We ran harmonic free energies on optB88-vdW//rev-vdW-DF2 on Si-terminated Mo5Si3(110) with an adlayer of N atoms (1.01 nm² cell) (remark: not checked against measurements; rough, and ignores reactions) and found that its thermodynamic equilibrium coverage (T = 400 °C, p = 10 Pa N2) is 1.0 per nm². When an adlayer of NH3 on Si-terminated hexagonal MoSi2(10-11) (1.07 nm² cell) is calculated with harmonic free energies on r2SCAN+rVV10//rev-vdW-DF2 (remark: not checked against measurements; rough, and ignores reactions), the thermodynamic equilibrium coverage (T = 200 °C, p = 10 Pa NH3) is 0.0 per nm², the thermodynamic equilibrium coverage (T = 300 °C, p = 10 Pa NH3) is 0.0 per nm² and the thermodynamic equilibrium coverage (T = 400 °C, p = 10 Pa NH3) is 0.0 per nm². We ran harmonic free energies on rev-vdW-DF2 on an overlayer of NO species on the NiSi(010) slab terminated by both Ni and Si atoms (bulk axes b < a < c) (1.16 nm² cell) (remark: not checked against measurements; rough, and ignores reactions) and found that its thermodynamic equilibrium coverage (T = 300 °C, p = 10 Pa NO) is 5.2 per nm² and its thermodynamic equilibrium coverage (T = 400 °C, p = 10 Pa NO) is 4.3 per nm². When N adatom overlayer on Pt(111) (1.29 nm² cell) is calculated with harmonic free energies on RPBE//rev-vdW-DF2 (remark: rough, and ignores reactions), the thermodynamic equilibrium coverage (T = 200 °C, p = 10 Pa N2) is 0.0 per nm², the thermodynamic equilibrium coverage (T = 300 °C, p = 10 Pa N2) is 0.0 per nm² and the thermodynamic equilibrium coverage (T = 400 °C, p = 10 Pa N2) is 0.0 per nm².